Simulation summary

Task: estimate the MS2 result for CuAl2-type chromium diantimonide (spins alternating (110) planes) (remark: doubtful: it includes the strain energy of another functional's geometry).
Answer: energy relative to the ferromagnetic start -20.42 meV per Cr atom

Q: What does WC give for ordered CdSe0.75S0.25 [No. 221] (remark: doubtful)?
A: The density of states within about 0.2 eV of the Fermi level is 0.156 states/eV per atom.

Q: What does DFT-PBEsol give for Al2ScN3 [No. 156] (+2% biaxial strain in the (0001) plane)?
A: The lattice constant a is 3.257 Å, the lattice constant c is 7.874 Å, the density is 3.236 g/cm³, the mean distance to the nearest neighbour is 1.933 Å, the shortest distance from N to its first shell of neighbours is 1.894 Å and the longest distance from N to its first shell of neighbours is 2.128 Å.

Task: estimate the PBE+D3(BJ) result for MnAg2SiO4 [No. 164] (+4.5% biaxial strain in the (0001) plane).
Answer: volume 13.7 Å³/atom

Q: What does PET-OMat-S (machine-learned potential) give for Zr3W3Al2C4 [P-3m1]?
A: The elastic constant C44 is 133.2 GPa.

Q: What does AM05+SOC give for tetragonal lanthanum dicarbide [No. 139]?
A: The density of states within about 0.2 eV of the Fermi level is 0.330 states/eV per atom and the mean Fermi velocity is 7.383 10⁵ m/s.

Q: What does PET-MAD-S 1.6 (machine-learned potential) give for rock-salt CdS [Fm-3m]?
A: The energy of formation is -0.75 eV/atom.
Experiment gives CdS (P63mc) a formation enthalpy of -161.9 kJ/mol (single crystal, 298 K).

Q: What does DFT-r2SCAN give for SnVS4 [No. 10] (+1.6% uniaxial strain along [001])?
A: The net moment is 0.16 μB/atom.